Compound; Symmetry; Theory; Result
Zr2SiN4; Fd-3m; a learned potential, on a structure that the potential relaxed and DFT didn't; "volume of the MLFF-optimized structure without DFT optimization 11.70 Å³/atom; MLIP formation energy (MLIP-relaxed structure, no DFT relaxation) -1.229 eV per atom; ML-potential decomposition energy (negative if stable, structure relaxed by the potential and not by DFT) 318 meV/atom"
Nb3Ag2Se6; Pbcn; HSE06 hybrid DFT; calculated band gap 0.0 eV
KLiO; Cmce; G₀W₀@r²SCAN; calculated Eg (G0W0) 5.34 eV
W3Ti2N5; Amm2; r2SCAN meta-GGA; heat of formation -1.0 eV per atom